Calculations on HfZr5As8 (I-4) with r2SCAN meta-GGA yield a formation energy of -1.05 eV/atom.